Simulation summary

vdW-DF3-opt2 gives a neutral sulfur-on-cadmium antisite defect (SCd) (site 4 of 5) in ordered CdS0.6Te0.4 [Cm] (30-atom supercell, elemental reference states) (remark: doubtful: it includes the strain energy of another functional's geometry) a formation energy of 2.24 eV.
TM gives a neutral copper-on-rhodium antisite defect (CuRh) in RhCu7 [Fm-3m] (Rh-rich environment, 32 atoms per supercell) (remark: doubtful: it includes the strain energy of another functional's geometry) a formation energy of -0.05 eV.
r2SCAN gives a neutral vacant chromium site (VCr) (8-fold site) in Cr8Rh [I4/mmm] (Rh-rich environment, 27 atoms per supercell) a formation energy of 2.09 eV.
LDA predicts that the neutral germanium self-interstitial (Ge_{i}) in ordered SnSi2.5Ge0.5C3 [P1] (28-atom supercell, elemental reference states) (remark: doubtful: it includes the strain energy of another functional's geometry) has a formation energy of 4.90 eV.
PBEsol predicts that a neutral carbon interstitial (C_{i}) in AgGa7 [Fm-3m] (Ga-rich environment, 32 atoms per supercell) (remark: doubtful) has a formation energy of 2.45 eV.
HSE06 predicts that a neutral germanium-on-tin antisite defect (GeSn) in Sr2SnGe2 [P4/mbm] (30-atom supercell, elemental reference states) (remark: doubtful: it includes the strain energy of another functional's geometry) has a formation energy of 0.60 eV.
PBEsol predicts that a neutral vacant rhodium site (VRh) in Sc3RhAu2 [P4/mmm] (24-atom supercell, elemental reference states) has a formation energy of 2.44 eV.
r²SCAN+SOC predicts that a neutral Mo-on-Ru antisite in Nb2MoRu [P4/mmm] (32-atom cell, from the pure elements) (remark: doubtful: it includes the strain energy of another functional's geometry) has a formation energy of 0.34 eV.
PBEsol gives a neutral Mo vacancy (3-fold site) in TaMoC2 [P-6] (36-atom cell, from the pure elements) a formation energy of 4.28 eV.
r²SCAN+SOC predicts that a neutral vacant zinc site (VZn) (site 5 of 5) in Cd2Zn5Te7 [R3m] (42-atom supercell, elemental reference states) (remark: doubtful: it includes the strain energy of another functional's geometry) has a formation energy of 2.41 eV.
PBEsol predicts that a neutral Ca vacancy (13-fold site) in Ca2Pd3Sn2 [R3m] (28-atom cell, from the pure elements) (remark: doubtful: the cell, or its vacuum, may be too small for this result) has a formation energy of 1.65 eV.
SevenNet-l3i5 (machine-learned potential) predicts that a neutral vacant scandium site (VSc) (site 4 of 5) in ordered Sc3Ga0.25Al0.75 [P4/mmm] (32-atom supercell, elemental reference states) has a formation energy of 1.10 eV.
PBEsol predicts that a neutral lithium interstitial (Li_{i}) in Al2Ti2GeO9 [C2/m] (56-atom supercell, elemental reference states) (remark: doubtful: the cell isn't fully relaxed) has a formation energy of -1.45 eV.
r²SCAN+D3(BJ)-ATM predicts that a neutral vacant indium site (VIn) (site 3 of 3) in In3Ga3As4Sb2 [Pm] (24-atom supercell, elemental reference states) (remark: doubtful) has a formation energy of 2.41 eV.
mBEEF predicts that a neutral O vacancy (site 2 of 4) in CaPbSn2O6 [Amm2] (30-atom cell, from the pure elements) (remark: doubtful: it includes the strain energy of another functional's geometry) has a formation energy of 3.44 eV.
LDA gives a neutral Pb vacancy (site 1 of 4) in Pb4S3Te [Pm] (32-atom cell, from the pure elements) a formation energy of 2.05 eV.
SOGGA gives the neutral carbon self-interstitial (C_{i}) in Si7C [I-42m] (Si-rich environment, 32 atoms per supercell) a formation energy of 1.90 eV.
PET-OMAD-S (machine-learned potential) gives a neutral Pb vacancy in Rh3InPbS2 [R-3m] (28-atom cell, from the pure elements) a formation energy of 2.08 eV.
r2SCAN predicts that a neutral hafnium-on-titanium antisite defect (HfTi) (site 2 of 2) in ordered Hf0.25Ti0.75MoC2 [P2/m] (32-atom supercell, elemental reference states) has a formation energy of 0.16 eV.
optB88-vdW predicts that a neutral vacant copper site (VCu) (next to 3 Au and 9 Cu) in AuCu5 [P-62m] (Cu-rich environment, 36 atoms per supercell) (remark: doubtful: it includes the strain energy of another functional's geometry) has a formation energy of 0.42 eV.
AM05 gives a neutral silicon-on-germanium antisite defect (SiGe) (site 12 of 13) in ordered Sn0.125Ge0.8125Si0.0625 [P3m1] (48-atom supercell, elemental reference states) a formation energy of 0.12 eV.
HSE06 gives a neutral vacant indium site (VIn) (site 2 of 3) in In3NAsSb [Cm] (36-atom supercell, elemental reference states) (remark: doubtful: it includes the strain energy of another functional's geometry) a formation energy of 2.21 eV.
PET-MAD-S 1.6 (machine-learned potential) predicts that a neutral In vacancy (site 1 of 3) in PdIn6 [P4/mmm] (28-atom cell, Pd-rich) has a formation energy of -0.23 eV.
MS-PBEl predicts that a neutral vacant indium site (VIn) (site 6 of 7) in ordered In0.875Ga0.125P0.875As0.125 [Pm] (32-atom supercell, elemental reference states) (remark: doubtful: it includes the strain energy of another functional's geometry) has a formation energy of 4.19 eV.